NH3 on Se's site in free-standing monolayer 2H-WSe2
functional: r2SCAN+rVV10
remark: the same atoms are lower as another defect; not checked against measurements
formation energy when neutral (from N2 gas, H2 gas and solid Se): 1.72 eV

N on Se's site beside N on Se's site across the layer in free-standing monolayer 2H-MoSe2
functional: r2SCAN+rVV10
remark: a lower bound, as the guest's own compounds aren't counted; not checked against measurements
neutral dopant formation energy in Mo-rich conditions with N₂(g) as the N reference: 0.66 eV
neutral dopant formation energy in Se-rich conditions with N₂(g) as the N reference: 2.71 eV

substitutional defect Cd_W in an unsupported 2H-WS₂ sheet one monolayer thick
functional: rev-vdW-DF2
remark: a lower bound, as the guest's own compounds aren't counted; not checked against measurements
E_f(q = 0), W-rich, μ_Cd = μ(hcp Cd): 5.75 eV
E_f(q = 0), S-rich, μ_Cd = μ(hcp Cd): 3.26 eV